Within r2SCAN+U, cerium(III) phosphate in I41/a, tetragonal (remark: the magnetic order is undecided) is found to have a net magnetization of 0.17 Bohr magnetons per atom. Within r2SCAN+rVV10, potassium hexachloroniobate(V) in F-43m, cubic is found to have a net magnetization of 0.00 Bohr magnetons per atom. Within DFT-r2SCAN, TaLaF8 in Cccm, orthorhombic is found to have a net magnetization of 0.00 Bohr magnetons per atom. Within r2SCAN+rVV10, Tl2SeS in Fmmm, orthorhombic is found to have a net magnetization of 0.00 Bohr magnetons per atom.